First-principles data

Calculations on orthorhombic indium niobium fluoride (InNbF8) in #38 with r2SCAN+rVV10 yield a volume of 12.0 Å³ per atom.